compound & space group & system & theory & calculated bandgap energy [eV] \\
\hline
GaTe & - & sheet & HSE06@PBE & 2.05 \\
SiWO₄(100) & Cmmm & 9.5 Å film & GGA-PBEsol & 0.00 \\